Simulation summary

crystal; symmetry; functional; remark; mixing enthalpy with respect to R3 Pd4Al3Ge and R3 Pt4Al3Ge [meV atom⁻¹]
Pd2Pt2Al3Ge; P1; DFT (r2SCAN); doubtful: it includes the strain energy of another functional's geometry; -18.92